DFT results

We ran r²SCAN on AlMo8NiW2 (space group P-1) and found that its average distance d_avg from Ni to the 14 nearest atoms is 2.889 angstrom.
When Ni3RuSi3V (space group I212121) is calculated with GGA-PBEsol, the average distance d_avg from Ni to the 14 nearest atoms is 2.645 angstrom.
When Co3Cu2NiW2 (space group C2) is calculated with r²SCAN, the average distance d_avg from Ni to the 14 nearest atoms is 2.664 angstrom and the average distance d_avg from Cu to the 14 nearest atoms is 2.663 angstrom.